| formula | method | energy relative to the starting structure [eV] |
|---|---|---|
| Si: silicon with 1 C and 2 N added, and 1 Si removed, structure ec7232 | PBEsol | -1.62 |
| HfO2: monoclinic HfO2 with 1 Si added, and 1 Hf and 2 O removed, in charge state +2, structure d2ad97 | PBEsol | 0.60 |
| GaN: GaN with 1 O added, and 1 Ga and 1 N removed, in charge state −1, structure 609cf9 | DFT (r2SCAN) | -1.27 |
| MoS2: monolayer MoS2 with 3 Mo removed, structure 8a8a54 | PBEsol | -0.40 |
| Al2O3: α-Al2O3 with 3 H added, in charge state +1, structure 6cdb95 | DFT (r2SCAN) | -1.05 |
| SiO2: α-quartz with 1 N added and 2 O removed, in charge state +1, structure 39ada9 | PBEsol | -0.89 |
| Cu: the Cu(111) surface with 2 Cu and 1 Si added, structure ba6e41 | PBEsol | -0.21 |
| AlN: AlN with 1 Ge, 1 O and 1 H added, and 1 Al and 2 N removed, structure ec6509 | DFT (r2SCAN) | -3.41 |